DFT results

transition-state theory on optB88-vdW//r2SCAN+rVV10 predicts that tris(tert-butoxy)(hydroxy)silane adsorbed on a full inhibitor layer of butanethiol (bound by BuSH → C4H9S* + ½ H2; 6.1 per nm²) on bare W(110) (1.48 nm² cell) (remark: not checked against measurements; with estimated vibrations) has a log10(k_des/s⁻¹) for molecular desorption at 150 °C of 10.5 and a log10(k_des/s⁻¹) for molecular desorption at 250 °C of 12.3.
transition-state theory on optB88-vdW//r2SCAN+rVV10 predicts that the reaction MoO2Cl2 → MoO2Cl* + Cl* at a full inhibitor layer of benzaldehyde (bound by benzaldehyde → benzaldehyde*; 2.2 per nm²), less one molecule per cell, on pristine TiN(100) (cell footprint 1.78 nm², gas pressure set to 10 Pa) (remark: not checked against measurements; the product can fall back, so it assumes a further step that takes 1 s; with estimated vibrations) has a log₁₀ of the net reaction rate per surface site (s⁻¹) at 250 °C, side reactions ignored of -7.6, a log₁₀ of the net reaction rate per surface site (s⁻¹) at 400 °C, side reactions ignored of -5.6 and a log₁₀ of the net reaction rate per surface site (s⁻¹) at 550 °C, side reactions ignored of -4.4.
transition-state theory on r2SCAN+rVV10 predicts that H2 adsorbed on amorphous WO3 with 4.1 OH per nm² (a model of tungsten's native oxide), carrying the product of Mo(PhEt)2 → Mo(PhEt)* + PhEt (1.46 nm² cell, gas at 10 Pa) (remark: not checked against measurements; one patch of a glass that a learned potential made; the precursor's own reaction is doubtful) has a log10 of the equilibrium fractional coverage of the molecular (non-dissociated) precursor state at 250 °C, ignoring its reactions of -7.8.
optB88-vdW//r2SCAN+rVV10 gives the reaction Ge-H* + SiHCl3 → Ge-Cl* + SiH2Cl2 on H/Ge(100)-(2×1) at one H per dimer atom (1.28 nm² supercell) (remark: r2SCAN+rVV10 missed its lab check on barriers) an activation barrier from the adsorbed state of 1.19 eV and an apparent activation energy relative to the separated reactants of 0.79 eV.
transition-state theory on ωB97M-V//r2SCAN+rVV10 predicts that the reaction [C6H6N]* + HfCp(OMe)3 → OMe* + [C6H6N]Hf(C5H5)(OMe)2 (HfCp(OMe)3 = (cyclopentadienyl)trimethoxohafnium) at a full inhibitor layer of aniline (bound by aniline + OH* → C6H6N* + H2O; 4.2 per nm²), less one molecule per cell, on a-HfO2 (6.7 OH/nm²) (cell footprint 1.19 nm², gas pressure set to 10 Pa) (remark: not checked against measurements; from a constrained structure, not a true saddle; in the adsorbed product the ligand only bridges to the surface; one patch of a glass that a learned potential made; the products lie above the transition state; with estimated vibrations) has a log₁₀ of the net reaction rate per surface site (s⁻¹) at 150 °C, side reactions ignored of -6.5, a log₁₀ of the net reaction rate per surface site (s⁻¹) at 250 °C, side reactions ignored of -7.1 and a log₁₀ of the net reaction rate per surface site (s⁻¹) at 350 °C, side reactions ignored of -7.5.
transition-state theory on ωB97M-V//r2SCAN+rVV10 predicts that the reaction O-H* + Ru(EtCp)2 → O-Ru(EtCp)* + EtCpH (Ru(EtCp)2 = bis(ethylcyclopentadienyl)ruthenium) at a full inhibitor layer of (dimethylamino)dimethyl(3,3,3-trifluoropropyl)silane (bound by SiMe2(C2H4CF3)(NMe2) + H* → SiC5H10F3* + C2H7N; 2.1 per nm²), less one molecule per cell, on a-SiO2 (4.1 OH/nm²) (cell footprint 1.45 nm², gas pressure set to 10 Pa) (remark: not checked against measurements; from a constrained structure, not a true saddle; one patch of a glass that a learned potential made; the slab has a lower form; with estimated vibrations) has an Arrhenius activation energy of the surface reaction starting from the adsorbed state at 250 °C of 2.86 eV, a log10 of the rate constant from the adsorbed state in s⁻¹ at 250 °C of -16.5, a log10 kr (reverse reaction, kr in s⁻¹) at 250 °C of 1.7 and a log10 γ (γ = reaction probability per collision) at 250 °C of -23.5.
transition-state theory on optB88-vdW//r2SCAN+rVV10 predicts that the reaction [C2H3O2]* + Ru(acac)2(CO)2 → [C2H3O2]Ru(acac)2(CO)* + CO (Ru(acac)2(CO)2 = bis(acetylacetonato)dicarbonylruthenium) at a full inhibitor layer of acetic acid (bound by AcOH → C2H3O2* + ½ H2; 7.6 per nm²), less one molecule per cell, on bare Ru(0001) (1.57 nm² cell, gas at 10 Pa) (remark: not checked against measurements; an unconfirmed saddle; the top may be a constrained point on the way into the layer; with estimated vibrations) has an Arrhenius activation energy of the surface reaction starting from the adsorbed state at 250 °C of 2.74 eV, a log10 of the rate constant from the adsorbed state in s⁻¹ at 250 °C of -15.0, a log10 kr (reverse reaction, kr in s⁻¹) at 250 °C of 3.0 and a log10 γ (γ = reaction probability per collision) at 250 °C of -24.2.
r2SCAN+rVV10 gives tricarbonyl(trimethylenemethane)ruthenium adsorbed on a full inhibitor layer of octylphosphonic acid (bound by OctPO3H2 + NH2* → PC8H18O3* + NH3; 4.3 per nm²), less one molecule per cell, on amorphous Si3N4 surface with 4.3 NH2 nm⁻² and 4.3 NH nm⁻² (1.16 nm² supercell) (remark: energies may be too low, as the slab itself rearranged; one patch of a glass that a learned potential made; the reference layer relaxed to a lower form; the slab has a lower form) a closest H···H contact between the adsorbed molecule and the inhibitor layer of 2.16 angstrom, a precursor Ru height relative to the top of the undisturbed layer (highest heavy atom) of 0.1 angstrom and a net molecular charge in the adsorbed state (Bader partitioning) of -0.02 e.
transition-state theory on r2SCAN+rVV10 gives the reaction Si(NCO)4 → Si(NCO)3* + NCO* at a full inhibitor layer of aniline (bound by aniline → C6H6N* + ½ H2; 5.4 per nm²), less one molecule per cell, on Cu (111), bare (cell footprint 1.48 nm², gas pressure set to 10 Pa) (remark: not checked against measurements; a higher saddle may lie on the way; a surface atom is drawn up, over an unknown barrier; an unconfirmed saddle; with estimated vibrations) a log10(A / s⁻¹) for the reaction from the adsorbed state at 250 °C of 11.8 and a log10 of the rate constant from the adsorbed state in s⁻¹ at 250 °C of -14.5.
r2SCAN+rVV10 gives the reaction F* + Hf(MeCp)2Me(OMe) → OMe* + Hf(MeCp)2MeF (Hf(MeCp)2Me(OMe) = methoxo(methyl)bis(methylcyclopentadienyl)hafnium) on amorphous Al2O3 slab terminated by 7.2 F per nm² (2.22 nm² supercell) (remark: one patch of a glass that a learned potential made; the slab has a lower form) a dTS(Hf–F) of the bond formed in the reaction of 2.06 angstrom, a dTS(O–Al) of the bond formed in the reaction of 1.74 angstrom, a dTS(Hf–O) of the bond cleaved in the reaction of 3.07 angstrom, a dTS(F–Al) of the bond cleaved in the reaction of 1.87 angstrom, a lower bound on the magnitude of the imaginary vibrational frequency at the transition state of 33 cm⁻¹ and a zero-point energy difference between the transition state and the separated reactants of 0.10 eV.
transition-state theory on r2SCAN+rVV10 gives the reaction HfCpCl3 → C5H4Cl3Hf* + H* (by C-H scission, with the H going to the surface's N; HfCpCl3 = trichloro(cyclopentadienyl)hafnium) on bare TaN(100) (cubic, distorted) (cell footprint 1.54 nm², gas pressure set to 10 Pa) (remark: this method missed its lab check on sticking probabilities; a structure isn't fully relaxed; its electronic state is in doubt; the ideal slab's distortion is peculiar to this cell; with estimated vibrations) a log10(A / s⁻¹) for the reaction from the adsorbed state at 250 °C of 12.3 and a log10 of the rate constant from the adsorbed state in s⁻¹ at 250 °C of 0.6.
optB88-vdW//r2SCAN+rVV10 gives the reaction O-H* + MoOCl4 → O-MoCl4(OH)* on hydroxylated rutile SnO2(110), with 4.7 terminal OH and 4.7 bridging OH per nm² (1.29 nm² cell) (remark: not checked against measurements; other bonds change too; sensitive to the slab's thickness) a reaction energy to the adsorbed products, relative to the separated reactants of -0.44 eV.
transition-state theory on optB88-vdW//r2SCAN+rVV10 predicts that the reaction C4H9S* → C4H9* + S* at a full inhibitor layer of butanethiol (bound by BuSH → C4H9S* + H*; 3.6 per nm²) on bare CoSi2(111) with the surface stacking sequence Si/Co/Si (1.10 nm² supercell) (remark: r2SCAN+rVV10 missed its lab check on layers' densities and losses; the loss may only thin the layer; the products may lie far above their lowest places; with estimated vibrations) has a log₁₀ of the net reaction rate per surface site (s⁻¹) at 150 °C, side reactions ignored of -2.0, a log₁₀ of the net reaction rate per surface site (s⁻¹) at 250 °C, side reactions ignored of 1.0, a log₁₀ of the net reaction rate per surface site (s⁻¹) at 350 °C, side reactions ignored of 3.0 and a log₁₀ of the net reaction rate per surface site (s⁻¹) at 450 °C, side reactions ignored of 4.5.
transition-state theory on optB88-vdW//r2SCAN+rVV10 gives MoO2Cl2 adsorbed on a full inhibitor layer of (dimethylamino)trimethylsilane (bound by SiMe3(NMe2) → SiC5H14N* + ½ H2; 2.0 per nm²) on bare tetragonal W2N(001), β-Mo2N-type (1.46 nm² supercell) (remark: not checked against measurements; its electronic state is in doubt; the slab has a lower form; with estimated vibrations) an Arrhenius activation energy Ea,des for desorption of the intact molecule, T = 400 °C of 5.41 eV, a log10(k_des/s⁻¹) for molecular desorption at 250 °C of -32.7, a log10(k_des/s⁻¹) for molecular desorption at 400 °C of -21.1 and a log10(k_des/s⁻¹) for molecular desorption at 550 °C of -13.7.
transition-state theory on optB88-vdW//r2SCAN+rVV10 (no better than guessing on published processes) gives the initial uptake of bis(ethylbenzene)molybdenum with no inhibitor on bare cubic TaN(100), distorted versus amorphous SiO2 with 4.1 OH per nm² (under 10 Pa of precursor) (remark: r2SCAN+rVV10 missed its lab check on sticking probabilities; first steps on ideal surfaces, not a film's selectivity; one patch of a glass that a learned potential made; the limits are for a further step that takes 1 s or no time; the slab has a lower form; this approach missed its lab check on selectivity; uptake on SiO2 is rough; uptake on TaN(100) may be too high) a lower limit of the base-10 logarithm of the rate of uptake on TaN(100) relative to that on SiO2 at 150 °C of 0.0, a lower limit of the base-10 logarithm of the rate of uptake on TaN(100) relative to that on SiO2 at 250 °C of 2.0, a lower limit of the base-10 logarithm of the rate of uptake on TaN(100) relative to that on SiO2 at 350 °C of 2.6, an upper-bound log10 uptake-rate ratio TaN(100)/SiO2 at 150 °C of 3.2, an upper-bound log10 uptake-rate ratio TaN(100)/SiO2 at 250 °C of 6.3 and an upper-bound log10 uptake-rate ratio TaN(100)/SiO2 at 350 °C of 8.4.
transition-state theory on HSE06-D3(BJ)//r2SCAN+rVV10 gives tetrakis(dimethylamido)zirconium adsorbed on a full inhibitor layer of butanethiol (bound by BuSH + OH* → C4H9S* + H2O; 3.0 per nm²), less one molecule per cell, on hydroxylated m-ZrO2(-111) surface (4.5 bridging OH/nm²) (cell footprint 1.33 nm², gas pressure set to 10 Pa) (remark: not checked against measurements; it binds more strongly between the inhibitors; with estimated vibrations) a log10 of the equilibrium fractional coverage of the molecular (non-dissociated) precursor state at 250 °C, ignoring its reactions of -6.0.